compound; space group; case; functional; d_min(Ar-Ni) [Å]; d_min(Ar-Al) [Å]; Ar offset from the nearest ideal Al position [Å]
NiAl; Pm-3m, No. 221; Ar interstitial (Ar_i), most stable site, Ar next to 4 Ni and 2 Al; r2SCAN; 2.12; 2.19; 1.59